DFT results

Task: estimate the EAM (force field) result for the (11$\bar{2}$0) Al$_3$Cu$_2$Co surface (No. 156) (8.2 Å thick film).
Answer: γ$_{surf}$ 1.41 J m-2

Q: What does EAM (force field) give for the (110) CuFe$_2$Zr$_3$ surface (No. 123) (8.8 Å thick film)?
A: The γ$_{surf}$ is 2.25 J m-2.

Task: estimate the BLYP result for the (010) ScYGe$_2$ surface (No. 26) (16.7 Å thick film) (remark: doubtful: it includes the strain energy of another functional's geometry).
Answer: γ$_{surf}$ 1.09 J m-2

Q: What does DFT (LDA) give for the (010) NiVGe surface (No. 11) (8.1 Å thick film) (remark: doubtful: it includes the strain energy of another functional's geometry)?
A: The γ$_{surf}$ is 2.43 J m-2.